Simulation summary

Q: What does LAK on r²SCAN geometries give for an In atom (bonded to 5 O; to 6 O without the defect; 3.10 Å from the defect) at interstitial H (charge +1; as a hydroxyl; nearest metals Ga at 2.3 Å, Ga at 2.6 Å, In at 2.8 Å, In at 3.1 Å and In at 3.1 Å) in a-InGaZnO4 (cooling rate 3 K/ps) (remark: such values missed their lab check, which had only other elements; a learned potential made the glass)?
A: The indium-115 quadrupolar coupling C_Q is -216 MHz.